We ran rVV10 on ordered In0.6Al0.4P in I-4m2, #119 (under biaxial strain of +2% in the (001) plane) and found that its V/N is 24.7 Å^3/atom.
When Mg2CdNd in Fm-3m, #225 is calculated with HSE12, the V/N is 25.7 Å^3/atom.